Computed values

A surface W atom (bonded to 10 W, and to Al of the adsorbate; level with the adsorbate-free surface's top heavy atom; one of 3 alike) beside reacted AlEt3 (split into C2H5Al (on W) and 2 × C2H5 (on W)) on clean W(110) surface (at a coverage of 0.88/nm²) was studied in r2SCAN ΔSCF on r2SCAN+rVV10 geometries (remark: its lab check passed, but had no case like this; other products may be lower), where its W 4f7/2 XPS peak position on a Fermi-referenced binding-energy scale calibrated with one measured line equals 30.96 eV, its W 4f7/2 relative binding energy (substrate line set to zero) equals -0.43 eV, its initial-state component of the W 4f7/2 binding energy shift with respect to the substrate line equals -0.30 eV and its core-hole screening contribution to the W 4f7/2 BE shift relative to the substrate signal equals -0.13 eV.